| Crystal | Space group | Method | Result |
|---|---|---|---|
| W3Ge | Pm-3n | r2SCAN meta-GGA | mean net atomic charge of W from Bader analysis 0.16 e; mean net atomic charge of Ge from Bader analysis -0.49 e |
| Rh7Al3 | #12 | r2SCAN meta-GGA | mean net atomic charge of Rh from Bader analysis -0.89 e; mean net atomic charge of Al from Bader analysis 2.07 e |
| K3Bi3SnTe8 | #166 | r2SCAN+rVV10 | mean net atomic charge of K from Bader analysis 0.79 e; mean net atomic charge of Bi from Bader analysis 0.88 e; mean net atomic charge of Sn from Bader analysis 0.95 e; mean net atomic charge of Te from Bader analysis -0.75 e |
| Rb2K4Zn2O5 | #12 | r2SCAN meta-GGA | mean net atomic charge of Rb from Bader analysis 0.80 e; mean net atomic charge of K from Bader analysis 0.80 e; mean net atomic charge of Zn from Bader analysis 1.05 e; mean net atomic charge of O from Bader analysis -1.38 e |
| La3YSe6 | R-3 | r2SCAN+rVV10 | mean net atomic charge of La from Bader analysis 1.88 e; mean net atomic charge of Y from Bader analysis 1.97 e; mean net atomic charge of Se from Bader analysis -1.27 e |
| Y5Co4Si10 | #127 | r2SCAN meta-GGA | mean net atomic charge of Y from Bader analysis 1.64 e; mean net atomic charge of Co from Bader analysis -0.87 e; mean net atomic charge of Si from Bader analysis -0.47 e |
| Ca2Ag3Al2 | #12 | r2SCAN meta-GGA | mean net atomic charge of Ca from Bader analysis 1.37 e; mean net atomic charge of Ag from Bader analysis -1.15 e; mean net atomic charge of Al from Bader analysis 0.36 e |
| Ca2Ag7In12 | #174 | r2SCAN meta-GGA | mean net atomic charge of Ca from Bader analysis 1.44 e; mean net atomic charge of Ag from Bader analysis -0.64 e; mean net atomic charge of In from Bader analysis 0.14 e |
| SrNbO3 | #127 | r2SCAN meta-GGA | mean net atomic charge of Sr from Bader analysis 1.63 e; mean net atomic charge of Nb from Bader analysis 2.48 e; mean net atomic charge of O from Bader analysis -1.37 e |
| Sr6AmO8 | #225 | r2SCAN meta-GGA | mean net atomic charge of Sr from Bader analysis 1.56 e; mean net atomic charge of Am from Bader analysis 2.20 e; mean net atomic charge of O from Bader analysis -1.44 e |
| WMn2B | #63 | r2SCAN meta-GGA | mean net atomic charge of W from Bader analysis 0.52 e; mean net atomic charge of Mn from Bader analysis 0.26 e; mean net atomic charge of B from Bader analysis -1.05 e |
| CoMnS4 | P21/c | r2SCAN meta-GGA | mean net atomic charge of Co from Bader analysis 0.88 e; mean net atomic charge of Mn from Bader analysis 1.27 e; mean net atomic charge of S from Bader analysis -0.54 e |
| Y8AsP3Te3 | #166 | r2SCAN+rVV10 | mean net atomic charge of Y from Bader analysis 1.62 e; mean net atomic charge of As from Bader analysis -1.93 e; mean net atomic charge of P from Bader analysis -2.17 e; mean net atomic charge of Te from Bader analysis -1.50 e |
| Tl4PbBr6 | #167 | r2SCAN+rVV10 | mean net atomic charge of Tl from Bader analysis 0.69 e; mean net atomic charge of Pb from Bader analysis 1.14 e; mean net atomic charge of Br from Bader analysis -0.65 e |
| PbGaO(BO3) | Pnma | r2SCAN meta-GGA | mean net atomic charge of Pb from Bader analysis 1.38 e; mean net atomic charge of Ga from Bader analysis 2.03 e; mean net atomic charge of B from Bader analysis 2.40 e; mean net atomic charge of O from Bader analysis -1.45 e |
| Cs2Sr3I8 | #12 | r2SCAN+rVV10 | mean net atomic charge of Cs from Bader analysis 0.84 e; mean net atomic charge of Sr from Bader analysis 1.55 e; mean net atomic charge of I from Bader analysis -0.79 e |
| U3Cu3Sb4 | I-43d | r2SCAN meta-GGA | mean net atomic charge of U from Bader analysis 1.48 e; mean net atomic charge of Cu from Bader analysis -0.41 e; mean net atomic charge of Sb from Bader analysis -0.81 e |
| TlCaBiCl6 | P-31c | r2SCAN+rVV10 | mean net atomic charge of Tl from Bader analysis 0.79 e; mean net atomic charge of Ca from Bader analysis 1.60 e; mean net atomic charge of Bi from Bader analysis 1.76 e; mean net atomic charge of Cl from Bader analysis -0.69 e |
| Sr2BiPdO6 | #14 | r2SCAN meta-GGA | mean net atomic charge of Sr from Bader analysis 1.63 e; mean net atomic charge of Bi from Bader analysis 2.35 e; mean net atomic charge of Pd from Bader analysis 1.41 e; mean net atomic charge of O from Bader analysis -1.17 e |
| C7H17CoF3N5O6S | P21 | r2SCAN+rVV10 | mean net atomic charge of F from Bader analysis -0.68 e |
| Zr3C2Sb | #194 | r2SCAN meta-GGA | mean net atomic charge of Zr from Bader analysis 1.77 e; mean net atomic charge of C from Bader analysis -2.13 e; mean net atomic charge of Sb from Bader analysis -1.05 e |
| La4Pt2I3 | #164 | r2SCAN+rVV10 | mean net atomic charge of La from Bader analysis 1.55 e; mean net atomic charge of Pt from Bader analysis -2.00 e; mean net atomic charge of I from Bader analysis -0.73 e |
| Ac2H2TeSe | #164 | r2SCAN meta-GGA | mean net atomic charge of Ac from Bader analysis 1.97 e; mean net atomic charge of H from Bader analysis -0.68 e; mean net atomic charge of Te from Bader analysis -1.25 e; mean net atomic charge of Se from Bader analysis -1.34 e |
| TlPb2PuBr8 | #10 | r2SCAN+U | mean net atomic charge of Tl from Bader analysis 0.71 e; mean net atomic charge of Pb from Bader analysis 1.24 e; mean net atomic charge of Pu from Bader analysis 1.96 e; mean net atomic charge of Br from Bader analysis -0.64 e |